## amorphous InGaZnO4, O atom (of a hydroxyl; neighbours Ga at 1.89 Å (which has 4 O), In at 2.25 Å (6 O); H at 0.987 Å; 0.99 Å from the defect) at interstitial H (charge -1; as a hydroxyl; nearest metals Ga at 2.5 Å, Ga at 2.7 Å, In at 2.8 Å, Ga at 3.2 Å and Zn at 3.2 Å)
HSE06 ΔSCF on r2SCAN geometries results
remark: a learned potential made the glass; it may ionize in a larger cell; metals trap two of the electrons, and in HSE06 such forms are almost never as stable as charge +1; includes a lasting rearrangement of the glass; without the cell's charged background, about 0.2 eV higher per unit of positive charge
O 1s BE shift vs. mean O BE of the defect-free film: 1.23 eV

## Σ29 (423)[11-2] symmetric tilt grain boundary in rock-salt MgO
DFT (r2SCAN) results
remark: not checked against measurements
ideal work of separation referenced to relaxed pristine surfaces: 4.02 J/m²
energy per unit area to cleave the defect-free crystal along the boundary planes: 6.43 J/m²

## Cl-terminated Si(100)-(2×1), one Cl per dimer atom, etch step (*Si)SiCl3 + Cl(g) → *Si• + SiCl4(g) (Cl• breaking the last Si-Si back bond; once the site has reacted with 2 Cl2; Ge in place of one of the site's Si neighbours), surface area of 1.18 nm² per cell
r2SCAN+rVV10 results
remark: this method missed its lab check on barriers; a lower path may exist; includes the strain of a crowded layer; semilocal DFT tends to lower or remove radicals' barriers; without the halogen atom's spin-orbit coupling
TS energy relative to separated reactants: 0.09 eV

## zinc-blende GaAs (space group F-43m), As on Ga's site, charge +1, spin 1/2, about Td symmetry, nucleus: Ga with 4 As at 2.45 to 2.46 Å, 4.7 Å from the atom with the most spin, mean of 6 alike
DD-PBE0 on HSE06 geometries results
remark: the isotropic part lacks core polarization
A_iso(⁶⁹Ga): 2.66 MHz
b(⁶⁹Ga) (axial hf term, A∥ = a + 2b): 0.09 MHz

## gaseous InMe2(SiH3)⁻, doublet, anion of: dimethyl(silyl)indium
ωB97X-D3(BJ) results
E_ZPE: 2.530 eV

## (101) surface of α-cristobalite SiO2 with a single-silanol density of 4.9 nm⁻², etch step (*O)SiF3 + CF2(g) → SiF3-CF2-*O (CF2 inserting into the Si-O back bond; once the site has reacted with 2 HF), simulation cell of 1.63 nm²
r2SCAN+rVV10 results
highest occupied level of the slab relative to the vacuum level before reaction: -8.26 eV
lowest unoccupied level of the slab relative to the vacuum level before reaction: -1.62 eV
change Δp in the outward component of the cell's electric dipole moment from the starting surface to the activated complex: -0.03 e Å

## Al2O3 (amorphous, 7.2 surface F per nm²), reaction F* + MoOCl4 → Cl* + MoOFCl3, 1.11 nm² slab cell, gas phase at 10 Pa
transition-state theory on HSE06-D3(BJ)//r2SCAN+rVV10 results
remark: r2SCAN+rVV10 missed its lab check on sticking probabilities; a lower path may exist; includes a rearrangement of the surface; one patch of a glass that a learned potential made; the slab has a lower form
log10 of the site-normalised net rate (s⁻¹) at 150 °C, parallel reactions not considered: -0.1
log10 of the site-normalised net rate (s⁻¹) at 250 °C, parallel reactions not considered: 1.0
log10 of the site-normalised net rate (s⁻¹) at 350 °C, parallel reactions not considered: 0.6
log10 of the site-normalised net rate (s⁻¹) at 450 °C, parallel reactions not considered: 0.4

## amorphous In-Ga-Zn oxide (In:Ga:Zn = 2:1:1), O atom (bonded to 2 In, 1 Ga and 1 Zn; 3.46 Å from the defect) at an O vacancy holding one H (charge +1; as H on metal; the missing O was bonded to 3 In and 1 Zn; nearest metals In at 1.9 Å, In at 2.2 Å, In at 2.3 Å, Ga at 3.5 Å and Zn at 3.5 Å)
DFT (r2SCAN) results
remark: not checked against measurements; a learned potential made the glass; includes a lasting rearrangement of the glass; without the cell's charged background, about 0.2 eV higher per unit of positive charge; with the core hole its sign may differ
initial-state chemical shift of the O 1s binding energy from its mean in the defect-free film: 0.56 eV
initial-state oxygen 1s core-electron binding energy minus that of the same atom without the defect: -0.04 eV

## vacuum-separated HfO2 (001) slab containing 6 cation planes and constructed from the non-centrosymmetric orthorhombic structure (space group Pca2_1), polar axis c, each side gains 4 H2O for every 26 Å² cell, face names follow the film's polarization when cut
r2SCAN+rVV10 results
remark: not checked against measurements; the film left that phase as it relaxed, and what it became depends on the search
effective coordination number CN_eff for cation plane 1, starting from the surface with positive polarization charge: 6.8
effective coordination number CN_eff for cation plane 2, starting from the surface with positive polarization charge: 6.7
effective coordination number CN_eff for cation plane 3, starting from the surface with positive polarization charge: 6.7
effective coordination number CN_eff for cation plane 4, starting from the surface with positive polarization charge: 6.7
effective coordination number CN_eff for cation plane 5, starting from the surface with positive polarization charge: 6.7
effective coordination number CN_eff for cation plane 6, starting from the surface with positive polarization charge: 6.8

## Cl at an interstitial site in amorphous In-Ga-Zn oxide (In:Ga:Zn = 2:1:2 at. ratio), at a site where it rests at charge -1 as a chloride ion, with Cl bonded to Zn at 2.42 Å, In at 2.62 Å, In at 2.72 Å, Zn at 2.84 Å, Fermi level at the conduction band minimum, against ½Cl2
hybrid DFT (HSE06) results
remark: a learned potential made the glass; not checked against measurements; one site in one model
defect formation energy E^f[X^q] for q = -1: -0.88 eV

## CH3Cl/W(110)
r2SCAN+rVV10//rev-vdW-DF2 results
remark: the same calculation in rev-vdW-DF2 missed its lab check
energy of adsorption (negative = exothermic): -0.77 eV
ΔEf (vs. CH4(g), HCl(g), H2(g)): 0.17 eV

## vacant O site near the boundary between non-crystalline HfO2 and non-crystalline InGaZn4O7, 0.6 Å deep in the a-InGaZn4O7 layer measured from interface 1, bonded to 1 Ga, 1 Hf and 1 Zn
HISS results
remark: one site in one model; a nearby site is lower; a lower state of another sort isn't counted; includes a wider rearrangement of the stack; not converged with the cell's size; a lower structure may be missing; the same calculation in HSE06 missed its lab check
U_eff (q = +1): -1.02 eV

## a regular O atom near the interface of amorphous HfO2 on amorphous In3GaZn2O8, 5.5 Å into the amorphous HfO2 from interface 1, total charge +1, reaction: O-H → H on another O, sought towards the channel's middle
r2SCAN + transition-state theory with a kT/h prefactor results
remark: one path at one site in one model; may include a change elsewhere in the stack; not checked against measurements
log10(k_forward [s⁻¹]), ZPE included, at 125 °C: 11.0
log10(k_forward [s⁻¹]), ZPE included, at 400 °C: 12.0

## an isolated pair of neutral Tc and Tl atoms, lowest electronic state found, spin-unrestricted
scalar-relativistic r2SCAN results
remark: spin-contaminated, so the true ground state's may differ
net number of unpaired electrons at 2.2 Å: 4
net number of unpaired electrons at 2.4 Å: 4

## gaseous La(SiH3)3, name: tris(silyl)lanthanum
PBE0-D3(BJ)//ωB97X-D3(BJ) results
remark: not checked against measurements
vertical IE: 7.87 eV
adiabatic ionization potential with rearrangement of the cation: 5.70 eV
EA (vertical): 1.48 eV
adiabatic EA: 1.68 eV
anion vertical electron detachment energy (VEDE): 1.73 eV

## amorphous multicomponent oxide with In, Ga and Zn cations in a mole ratio of 10:1:1, O atom (bonded to 3 In; 3.82 Å from the defect) at an O vacancy holding two H (charge +2; as one H on metal and a hydroxyl; the missing O was bonded to 3 In and 1 Zn; nearest metals In at 1.9 Å, In at 2.3 Å, Zn at 2.6 Å, In at 2.8 Å and In at 3.4 Å)
DFT (r2SCAN) results
remark: not checked against measurements; a learned potential made the glass; without the cell's charged background, about 0.2 eV higher per unit of positive charge; with the core hole its sign may differ
initial-state chemical shift of the O 1s binding energy from its mean in the defect-free film: -0.60 eV
initial-state oxygen 1s core-electron binding energy minus that of the same atom without the defect: 0.07 eV

## β-Si3N4(0001) surface with 6.0 NH2 and 6.0 NH groups per nm², surface N atom (bonded to H and Si, and to Hf of the adsorbate; 0.1 Å above the adsorbate-free surface's top heavy atom; one of 2 alike) beside the adsorbed product of the step N-H* + N-Hf(NMe2)3* → (N)2Hf(NMe2)2* + HNMe2 (earlier: Hf(NMe2)4 binds at N-H and loses NMe2 as HNMe2), adsorbed at a surface density of 0.67 × 10¹⁴ per cm²
r2SCAN ΔSCF on r2SCAN+rVV10 geometries results
remark: its lab check passed, but had no case like this; the product may have lower forms
N 1s core ionization energy (relative to the vacuum level of the surface with no adsorbate, calibrated using one experimental peak): 400.61 eV
N 1s core-level shift with respect to the substrate line: 0.19 eV
initial-state term of ΔEB(N 1s) relative to the substrate line: 0.08 eV
final-state term of ΔEB(N 1s) relative to the substrate peak: 0.11 eV

## Al at the Σ11 symmetric tilt grain boundary of bcc Mo with boundary plane (332) and tilt axis [1-10], solute replacing Mo at 3.8 Å from the GB plane, coverage of 1 atom per 0.93 nm²
DFT (r2SCAN) results
remark: this method missed its lab check
segregation energy relative to a substitutional site in bulk Mo (negative = favorable segregation): 0.07 eV

## Al:HfO2 in the antipolar Pbca phase, 12.5 cation% Al, with compensating V_O on 3.12% of O sites, fully relaxed, single Hf28Al4O62 SQS
HSE06 on r2SCAN+rVV10 geometries results
remark: not checked against measurements; a more distorted form of the stress-free polar phase is lower
energy above the polar orthorhombic phase (Pca2_1): 12.9 meV per formula unit

## tin replacing one host atom in the outermost plane of the palladium (100) surface
rev-vdW-DF2 results
remark: this method missed its lab check on pure metals
energy to substitute tin for palladium, with solid α-tin and solid palladium as reservoirs: -2.60 eV
E_segr from a like site at 3.9 Å depth to this site (negative if exothermic): -0.36 eV

## YAG (Y3Al5O12) (space group Ia-3d, #230), Si_Y defect
r2SCAN with HSE06 band edges results
remark: a charge may not be stable; such peaks were too low in GaN; this method missed its lab check on levels
Eem (radiative h⁺ capture, initial charge 0): 2.34 eV

## cyclo[CCHCH2CHCHCHCHCH] adsorbed on Si-terminated IrSi(011) (axes b < a < c)
r2SCAN+rVV10//rev-vdW-DF2 results
remark: the same calculation in rev-vdW-DF2 missed its lab check
formation energy w.r.t. CH4(g) + H2(g): 9.16 eV

## neutral Tc atom interacting with a neutral Ru atom in vacuum, lowest electronic state found, head-on collision, vs. center-of-mass energy
scalar-relativistic MP2 results
remark: not checked against measurements
distance of closest approach at 100 eV: 1.110 Å
distance of closest approach at 300 eV: 0.905 Å
distance of closest approach at 1000 eV: 0.683 Å
distance of closest approach at 3000 eV: 0.4845 Å

## reaction OsOCl3(g) + e⁻ → OsOCl2⁻(g) + Cl(g)
ωB97M-V//ωB97X-D3(BJ) results
remark: not checked against measurements
Eth (thermochemical, 0 K): 0.05 eV

## neutral Sr atom interacting with a neutral Tc atom in vacuum, most stable electronic state found, E = 0 for the dissociated atoms
scalar-relativistic ωB97M-V results
remark: not checked against measurements
energy relative to the separated atoms at R = 0.3 Å: 9962.2 eV
energy relative to the separated atoms at R = 0.35 Å: 6705.3 eV
energy relative to the separated atoms at R = 0.4 Å: 4761.2 eV
energy relative to the separated atoms at R = 0.45 Å: 3381.9 eV
energy relative to the separated atoms at R = 0.5 Å: 2415.8 eV
energy relative to the separated atoms at R = 0.6 Å: 1337.2 eV

## decomposition of adsorbed SiH2OCH(CH2N(CH3)2)(CH3) to adsorbed SiHOCH(CH2N(CH3)2)(CH3) and adsorbed H over Ni(111)
r2SCAN+rVV10//rev-vdW-DF2 results
remark: not checked against measurements
ΔrE for separately adsorbed species: -0.33 eV

## layered h-GaN (constrained flat) doped with 2.08 cat.% Be and with O on 2.08% of the anion sites, fully relaxed, single Ga47BeN47O SQS
DFT (PBEsol) results
remark: not checked against measurements
lattice parameter a: 3.295 Å
unit-cell edge c: 4.743 Å

## near-interfacial V_O in model 2 of an amorphous SiO2/InGaZnO4 bilayer, both layers amorphous, 5.7 angstroms inside the SiO2 (amorphous) from interface 1
hybrid DFT (HSE06) results
remark: one site in one model; this method missed its lab check
defect level (+2/0) above EV of a-InGaZnO4: 1.64 eV

## HCl-induced Si–O bond scission in Si(CH3)(OH)2–OSiH3 (low-k OSG cluster model) in water, microsolvated by 3 additional waters, 1 M etchant with its components preassociated, direct no-adduct channel other than the lowest identified
ωB97M-V/C-PCM//B3LYP-D4 results
remark: this method missed its lab check
activation free energy at 25 °C (largest rise from the reactants or any earlier minimum): 89.9 kJ mol⁻¹

## polar orthorhombic ZrO2 (space group 29) with cation-site Ba at 3.12% and compensating O vacancies on 1.56% of the O sublattice, epitaxially strained to the (111) plane of the polar phase at +2% biaxial strain, in its own lowest-energy orientation, single Zr31BaO63 SQS
r2SCAN+rVV10 results
remark: not checked against measurements
total energy difference with respect to the Pca2_1 ferroelectric film: 0.0 meV per formula unit

## clean (111) surface of Rh, reaction NMe2* + H* → HNMe2 (ligand's removal by adsorbed hydrogen; following HNMe2 → NMe2* + H*), A = 0.99 nm² per surface cell
transition-state theory on r2SCAN+rVV10 results
remark: not checked against measurements; a higher saddle may lie on the way; r2SCAN+rVV10's magnetism here may be an artefact; the products lie above the transition state
log10(k/s⁻¹) at 100 °C: -2.1
log10(k/s⁻¹) at 200 °C: 1.4
log10(k/s⁻¹) at 300 °C: 3.6
log10(k/s⁻¹) at 400 °C: 5.2

## tetragonal (P42/nmc) ZrO2 with Al on 6.25% of the cation sites and Ta on 6.25% of the cation sites, stress-free, one quasi-random Zr28Al2Ta2O64 cell
HSE06 on r2SCAN+rVV10 geometries results
remark: not checked against measurements
highest occupied level relative to that of the polar Pca2_1 phase, aligned at the anions: -0.10 eV
conduction-band-minimum shift from the polar Pca21 phase's value, anion-aligned: 0.01 eV